Computed values

When HfS4Ti [P-3m1, no. 164] is calculated with optB88-vdW, the compression modulus is 42 GPa.
We ran GLLB-SC on CGe7Si8 [C2, no. 5] (remark: doubtful) and found that its electron band mass is 0.28 mₑ.
We ran DFT-PBE on MgZn2 [C2/c, no. 15] and found that its formation enthalpy is -0.05 eV atom⁻¹. As measured, MgZn2 (ε) has a formation enthalpy of -32.7 kJ/mol.
We ran DFT-PBEsol on AlAs2Ga5P4 [Cm, no. 8] (biaxially strained by -4.5% in the (100) plane) and found that its ΔE vs. the undeformed cell is 38.57 meV per atom and its mean biaxial stress (tension positive) is -6.822 GPa.